GGA-PBEsol predicts that Fe8Al3 [R-3m] has a formation energy per atom of -0.18 eV/atom.

r²SCAN+rVV10 gives Ba2MgAl7 [P-4m2] a formation energy per atom of -0.26 eV/atom.

r²SCAN+U gives GdMo5O8 [P21/c] a formation energy per atom of -1.99 eV/atom.

Experimentally, Cu2GeTe3 (phase not stated) has a formation enthalpy of -92 kJ/mol (298 K, EMF). DFT-LDA predicts that Cu2GeTe3 [Imm2] has a formation energy per atom of -0.04 eV/atom.